AlAs (110) surface, otherwise clean, reaction Cl* → Cl(g) (desorption of a radical) at a surface Al atom, one As neighbor left uncapped, A$_{cell}$ = 1.36 nm² by HSE06-D3(BJ)//r²SCAN+rVV10 (remark: not checked against measurements) -> desorption energy 3.12 eV
otherwise hydrogen-terminated diamond(110), reaction NH2* → NH2(g) (desorption of a radical) at a surface C atom, neighbouring C atom carrying H, lateral cell area 1.07 nm² by ωB97M-V//r²SCAN+rVV10 (remark: not checked against measurements) -> desorption energy 3.43 eV